| Formula | Symmetry | Case | Method | Remark | Result |
|---|---|---|---|---|---|
| Rh3Zr2Y2 | R-3m | biaxially strained by -1% in the (0001) plane | DFT-r2SCAN | - | density of states within about 0.2 eV of the Fermi level 0.564 states/eV per atom; energy relative to the unstrained cell 1.933 meV/atom; mean in-plane stress, positive in tension -1.277 GPa |
| Sc3AsSeS | Imm2 | -1.5% (001) biaxial strain, out-of-plane dimension fixed | HSE12s | - | density of states within about 0.2 eV of the Fermi level 0.349 states/eV per atom |
| Ni7Co3 | Amm2 | under uniaxial strain of +2% in the [100] direction | DFT (LDA) | - | density of states within about 0.2 eV of the Fermi level 1.312 states/eV per atom; spin polarisation near the Fermi level -75.17 %; largest spin moment on one atom 1.611 μB |
| Al3CuPt | I4mm | - | DFT-PBEsol | - | density of states within about 0.2 eV of the Fermi level 0.255 states/eV per atom |
| CuPtPTe2 | Cmc21 | biaxially strained by +2% in the (100) plane | LAK | - | density of states within about 0.2 eV of the Fermi level 0.233 states/eV per atom |
| Ba2TiNbO6 | P4/mmm | +3.38% shear strain between [100] and [001] | DFT-r2SCAN | - | density of states within about 0.2 eV of the Fermi level 0.213 states/eV per atom; energy relative to the unstrained cell 5.053 meV/atom; shear stress 3.616 GPa |
| Ru2MoZr3Si3 | Amm2 | under uniaxial strain of -1% in the [001] direction | DFT-r2SCAN | doubtful: the average over energy may be far from the value at the Fermi level itself, and can even change the other way | density of states within about 0.2 eV of the Fermi level 0.330 states/eV per atom |
| Ti5Si | R32 | under 5 GPa | DFT-r2SCAN | - | density of states within about 0.2 eV of the Fermi level 0.777 states/eV per atom |